Computed values

At the GGA-PBEsol level, the (100) surface plane of EuCuOSe [P4/nmm, No. 129] (7.8 Å thick layer) shows a theoretical E_gap of 0.00 eV. According to HSE06, the (11-20) surface of Hf4BiAsP2 [P-6m2] (9.3 Å film) has a work function Φ of 3.99 eV. According to HSE06, substitutional P on the N site (PN) in Sr2H3NO6 [P-62m, No. 189] (25% P-doped) has a theoretical maximum bandgap in the neighbourhood of the Fermi energy of 4.818 eV and a theoretical energy gap between occupied and unoccupied states of 4.818 eV. At the SevenNet-0 (machine-learned potential) level, substitutional Si on the Pd site (SiPd) in B2 PdCu [Pm-3m, No. 221] (sublattice concentration 1/16) shows an energy of substitution of -0.37 eV. At the r²SCAN level, a (110) slab of Ca3Mg2Al (thickness ≈ 11 Å, Ba substituted for the outermost Ca) shows a density of states N(E) averaged over approximately EF ± 0.2 eV of 0.732 states/eV per atom. According to GGA-PBEsol, the (101) surface of CoSn2 [I4/mcm] (8.2 Å film) has a work function Φ of 4.36 eV. According to r²SCAN, the (100) surface plane of Sc6CN2 [C2/m, No. 12] (20.6 Å thick layer) has a surface formation energy of 1.29 J m-2. According to HSE06, K2InGaTe4 [I-4, No. 82] has a theoretical E_gap of 2.10 eV. At the r²SCAN level, an atomically thin sheet of In3GaSe3S shows a valence band maximum below the vacuum level of 6.28 eV. According to r²SCAN, Ca substituting for Na in NaGaSi [P-3m1] (1 in 18) has an a-axis length of 4.091 Å, a lattice parameter c of 9.370 Å, a mean distance between the dopant and its 12 nearest neighbours of 3.296 Å and a ΔV_atom/V_atom of -0.152 %. At the r²SCAN level, the (10-10) surface plane of BaLaTe2 [R-3m, No. 166] (5.4 Å thick layer) shows an average nearest-neighbor distance of 3.253 Å, a vertical distance between the film's topmost and bottommost nuclei of 7.732 Å and a minimum interatomic distance of 3.097 Å. According to r2SCAN+rVV10, Ti9Ge2Te16 [C2/m, No. 12] (intermediate pair) has a shortest Ge–Ge distance of 5.599 Å. According to GGA-PBEsol, Ca4MgAu [F-43m] has a ν_VRH of 0.327. According to HSE06, substitutional Zn on the Pd site (ZnPd) in YPt5Pd2 [Pbam, No. 55] (sublattice concentration 1/8) has a density of states N(E) averaged over approximately EF ± 0.4 eV of 0.574 states/eV per atom. At the r2SCAN+SOC level, HfZrV4 [F-43m, No. 216] shows a density of states N(E) averaged over approximately EF ± 0.4 eV of 1.988 states/eV per atom. According to GGA-PBEsol, Ca2CoWO6 [Fm-3m] (remark: doubtful: the cell isn't fully relaxed) has a magnetic moment of 0.10 Bohr magnetons per atom.